{"compound": "stannite Cu2CdSnS4", "space_group": "I-42m", "system": "neutral Cd antisite on the S site, 32-site supercell, all Δμ = 0 relative to the elemental phases", "method": "LDA", "remark": "doubtful: it includes the strain energy of another functional's geometry", "energy of formation [eV]": 2.52}
{"compound": "Sr2HfZrO6", "space_group": "P4/mbm", "system": "neutral Hf monovacancy, 40-site supercell, all Δμ = 0 relative to the elemental phases", "method": "PBE", "energy of formation [eV]": 16.71}
{"compound": "NbWSe2S2", "space_group": "P3m1", "system": "neutral Nb monovacancy, 24-site supercell, all Δμ = 0 relative to the elemental phases", "method": "PBE", "remark": "doubtful: it includes the strain energy of another functional's geometry", "energy of formation [eV]": 4.33}
{"compound": "Cu", "system": "neutral vacancy, 27-site supercell, all Δμ = 0 relative to the elemental phases", "method": "MEAM (force field)", "energy of formation [eV]": 1.13, "experiment": "Cu (fcc, Fm-3m): vacancy formation energy = 1.14 eV (zero-Zn end of Cu-Zn alloy series, positron annihilation)"}
{"compound": "W3MoSe8", "space_group": "Pmm2", "system": "neutral Se vacancy (site 3 of 4), 24-atom cell, from the pure elements", "method": "SevenNet-0 (machine-learned potential)", "remark": "doubtful: it includes the strain energy of another functional's geometry", "energy of formation [eV]": 2.79}
{"compound": "RuO2", "space_group": "P42/mnm", "system": "neutral F interstitial, 24-atom cell, O-rich", "method": "revTPSS", "remark": "doubtful: it includes the strain energy of another functional's geometry", "energy of formation [eV]": 1.84}
{"compound": "Mn3Ge", "space_group": "Pm-3m", "system": "neutral Mn monovacancy, in the manganese-rich limit, using a cell of 32 atoms", "method": "PBEsol", "energy of formation [eV]": 1.56}
{"compound": "CuTaO3", "space_group": "Cmcm", "system": "neutral O vacancy (3-fold site), 30-atom cell, from the pure elements", "method": "MACE-MPA-0 (machine-learned potential)", "energy of formation [eV]": 4.21}
{"compound": "Cd2SSe", "space_group": "P-4m2", "system": "neutral S antisite on the Se site, 32-site supercell, all Δμ = 0 relative to the elemental phases", "method": "PET-OMat-S (machine-learned potential)", "energy of formation [eV]": -0.05}
{"compound": "TaNb4N5", "space_group": "P-6m2", "system": "neutral N vacancy (site 2 of 3), 40-atom cell, from the pure elements", "method": "rev-vdW-DF2", "remark": "doubtful: it includes the strain energy of another functional's geometry", "energy of formation [eV]": 4.83}
{"compound": "In4AlAs2Sb3", "space_group": "Cm", "system": "neutral In vacancy (site 3 of 4), 30-atom cell, from the pure elements", "method": "PBE", "remark": "doubtful: it includes the strain energy of another functional's geometry", "energy of formation [eV]": 1.17}
{"compound": "CdZn5Te6", "space_group": "P1", "system": "neutral Te monovacancy (site 5 of 6), 24-site supercell, all Δμ = 0 relative to the elemental phases", "method": "PBEsol", "energy of formation [eV]": 2.70}